Calculated properties

r2SCAN predicts that Ba3SeTe2 (Immm) has a ΔE$_f$ of -2.20 eV/atom.